- Cs$_2$NiCl$_5$ (I4mm): r2SCAN meta-GGA single-crystal elastic constant C44 8.09 GPa, max. atomic spin moment m$_s$ 0.836 Bohr magnetons, Poisson's ratio ν$_H$ in the Hill approximation 0.284, aggregate compressional wave velocity V$_P$ 2.554 km s⁻¹, shear sound speed (polycrystalline) 1.403 km s⁻¹, θ$_D$ from elastic constants 145.2 K
- Hf2CoAu (P21/m), (100) surface, 10.0 Å film: DFT-LDA (remark: doubtful: it includes the strain energy of another functional's geometry) surface energy per unit area 2.2 J m-2
- CsAcSSe (R3m): GGA-PBEsol formation energy from the elements -1.8 eV per atom
- Ti2Rh3Cu (P-3m1), (10-10) surface, 7.4 Å film: r2SCAN+SOC (remark: doubtful: it includes the strain energy of another functional's geometry) surface energy per unit area 2.4 J m-2
- TiNbCSn (P$\bar{6}$m2), substitutional Pb impurity at the Sn site ($\mathrm{Pb_{Sn}}$) (next to 6 Nb and 6 Sn), 1 of 8 replaced: r2SCAN meta-GGA near-Fermi-level density of states (DOS, window half-width ≈ 0.4 eV) 0.521 states/eV per atom
- Ge$_3$Si$_2$ (I4$_1$/amd), neutral Ge monovacancy ($\mathrm{V_{Ge}}$) (next to 2 Ge and 2 Si), 30-atom host supercell, Si-rich regime: r2SCAN meta-GGA (remark: doubtful: a label or description may not fit the structure that was computed) formation enthalpy 3.1 eV
- Pt$_5$Cu$_7$ (C2/m): HSE06 hybrid DFT (remark: doubtful: it includes the strain energy of another functional's geometry) formation energy from the elements -0.2 eV per atom
- TiNiAl5 (R3m), Zr substituting for Ti, 1 in 4: r2SCAN meta-GGA substitution energy E$_{sub}$ 0.4 eV